{"formula": "zinc oxide (ZnO)", "sg": "P6_3mc, No. 186", "case": "wurtzite structure, in shear on (10-11) along [-12-10], other stresses relaxed", "xc": "DFT-PBEsol", "remark": "not checked against measurements", "γ_eng at τ_peak [%]": 26.9}
{"formula": "C", "sg": "P63/mmc", "case": "graphitic structure, in shear on (0001) along [1-100], other stresses relaxed", "xc": "optB88-vdW", "remark": "not checked against measurements; so low a stress is rough, and there may be a later peak", "γ_eng at τ_peak [%]": 6.6}